Computed values

Calculations on gaseous TaO⁻ (triplet, anion of: tantalum monoxide) with B2GP-PLYP-D3(BJ)//ωB97X-D3(BJ) (remark: the singlet is spin-contaminated, so the true gap is probably about twice this; spin-contaminated) yield an electronic energy of the singlet relative to the triplet of 0.20 eV.

With PBE0-D3(BJ)//ωB97X-D3(BJ), we obtain for gaseous WF4(NH2)⁻ (triplet, anion of: amidotetrafluorotungsten) (remark: the singlet is spin-contaminated, so the true gap is probably about twice this) an electronic energy of the singlet relative to the triplet of 0.28 eV.

Calculations on gaseous TiCpCl2⁻ (triplet, anion of: dichloro(cyclopentadienyl)titanium) with B2GP-PLYP-D3(BJ)//ωB97X-D3(BJ) (remark: the singlet is spin-contaminated, so the true gap is probably about twice this) yield an electronic energy of the singlet relative to the triplet of 0.30 eV.

With B2GP-PLYP-D3(BJ)//ωB97X-D3(BJ), we obtain for gaseous TeBr⁺ (triplet, cation of: tellurium monobromide) (remark: the singlet is spin-contaminated, so the true gap is probably about twice this) an electronic energy of the singlet relative to the triplet of 0.31 eV.

With ωB97M-V//ωB97X-D3(BJ), we obtain for gaseous ZrCpBr2⁻ (triplet, anion of: dibromo(cyclopentadienyl)zirconium) (remark: the singlet is spin-contaminated, so the true gap may differ much; a ground state's spin is unsure) an electronic energy of the singlet relative to the triplet of 0.13 eV.

With B2GP-PLYP-D3(BJ)//ωB97X-D3(BJ), we obtain for gaseous Co(O)H2⁻ (triplet, anion of: dihydridooxocobalt) (remark: the singlet is spin-contaminated, so the true gap is probably about twice this; a ground state's spin is unsure; spin-contaminated) an electronic energy of the singlet relative to the triplet of 0.45 eV.

With B2GP-PLYP-D3(BJ)//ωB97X-D3(BJ), we obtain for gaseous ZrCp2 (name: bis(cyclopentadienyl)zirconium) (remark: the singlet is spin-contaminated, so the true gap is probably about twice this) an electronic energy of the singlet relative to the triplet of 0.11 eV.

With ωB97M-V//ωB97X-D3(BJ), we obtain for gaseous TaCl2⁺ (triplet, cation of: tantalum dichloride) (remark: the singlet is spin-contaminated, so the true gap is probably about twice this) an electronic energy of the singlet relative to the triplet of 0.14 eV.

With PBE0-D3(BJ)//ωB97X-D3(BJ), we obtain for gaseous NbO(OMe) (name: methoxooxoniobium) (remark: the singlet is spin-contaminated, so the true gap is probably about twice this) an electronic energy of the singlet relative to the triplet of 0.21 eV.

Calculations on gaseous Ru(dmpd)⁻ (triplet, anion of: (2,4-dimethylpentadienyl)ruthenium) with r²SCAN-D4//ωB97X-D3(BJ) (remark: the singlet is spin-contaminated, so the true gap is probably about twice this) yield an electronic energy of the singlet relative to the triplet of 0.28 eV.

Calculations on gaseous NiOI⁻ (triplet, anion of: iodooxonickel) with B2GP-PLYP-D3(BJ)//ωB97X-D3(BJ) (remark: the singlet is spin-contaminated, so the true gap is probably about twice this) yield an electronic energy of the singlet relative to the triplet of 0.32 eV.

Calculations on gaseous Mo(CO)(PF3) (name: carbonyl(trifluorophosphine)molybdenum) with PBE0-D3(BJ)//ωB97X-D3(BJ) (remark: the singlet is spin-contaminated, so the true gap may differ much; a ground state's spin is unsure) yield an electronic energy of the singlet relative to the triplet of 0.13 eV.

Calculations on gaseous MoH2Cl3⁺ (triplet, rearranged, cation of: trichlorodihydridomolybdenum) with ωB97M-V//ωB97X-D3(BJ) (remark: the singlet is spin-contaminated, so the true gap is probably about twice this) yield an electronic energy of the singlet relative to the triplet of 0.30 eV.

Calculations on gaseous Nb(NtBu)F (name: (tert-butylimido)fluoroniobium) with PBE0-D3(BJ)//ωB97X-D3(BJ) (remark: the singlet is spin-contaminated, so the true gap is probably about twice this) yield an electronic energy of the singlet relative to the triplet of 0.23 eV.

With B2GP-PLYP-D3(BJ)//ωB97X-D3(BJ), we obtain for gaseous B(PH3)⁻ (triplet, anion of: (phosphine)boron) (remark: the singlet is spin-contaminated, so the true gap is probably about twice this) an electronic energy of the singlet relative to the triplet of 0.21 eV.

With ωB97M-V//ωB97X-D3(BJ), we obtain for gaseous NbCl2⁺ (triplet, cation of: niobium dichloride) (remark: the singlet is spin-contaminated, so the true gap is probably about twice this) an electronic energy of the singlet relative to the triplet of 0.34 eV.

With ωB97M-V//ωB97X-D3(BJ), we obtain for gaseous RhOF2⁻ (triplet, anion of: difluorooxorhodium) (remark: the singlet is spin-contaminated, so the true gap is probably about twice this) an electronic energy of the singlet relative to the triplet of 0.28 eV.

Calculations on gaseous MoOCl(NEt2) (name: chloro(diethylamido)oxomolybdenum) with B2GP-PLYP-D3(BJ)//ωB97X-D3(BJ) (remark: the singlet is spin-contaminated, so the true gap may differ much; a ground state's spin is unsure) yield an electronic energy of the singlet relative to the triplet of 0.08 eV.

With PBE0-D3(BJ)//ωB97X-D3(BJ), we obtain for gaseous RhF(NH2)⁻ (triplet, anion of: amidofluororhodium) (remark: the singlet is spin-contaminated, so the true gap is probably about twice this) an electronic energy of the singlet relative to the triplet of 0.25 eV.

Calculations on gaseous Ru(NMe2)2 (name: bis(dimethylamido)ruthenium) with r²SCAN-D4//ωB97X-D3(BJ) (remark: the singlet is spin-contaminated, so the true gap is probably about twice this) yield an electronic energy of the singlet relative to the triplet of 0.25 eV.

With B2GP-PLYP-D3(BJ)//ωB97X-D3(BJ), we obtain for gaseous Ru(OAc)⁺ (triplet, cation of: (acetato)ruthenium) (remark: the singlet is spin-contaminated, so the true gap is probably about twice this) an electronic energy of the singlet relative to the triplet of 0.43 eV.

Calculations on gaseous Ir(MeCp)(CO) (name: carbonyl(methylcyclopentadienyl)iridium) with B2GP-PLYP-D3(BJ)//ωB97X-D3(BJ) (remark: the singlet is spin-contaminated, so the true gap may differ much; a ground state's spin is unsure) yield an electronic energy of the singlet relative to the triplet of 0.00 eV.

Calculations on gaseous VBr3 (name: vanadium tribromide) with B2GP-PLYP-D3(BJ)//ωB97X-D3(BJ) (remark: the singlet is spin-contaminated, so the true gap is probably about twice this; an electronic state is unsure) yield an electronic energy of the singlet relative to the triplet of 0.32 eV.

With B2GP-PLYP-D3(BJ)//ωB97X-D3(BJ), we obtain for gaseous WCl2Br3⁻ (triplet, anion of: tribromodichlorotungsten) (remark: the singlet is spin-contaminated, so the true gap is probably about twice this) an electronic energy of the singlet relative to the triplet of 0.33 eV.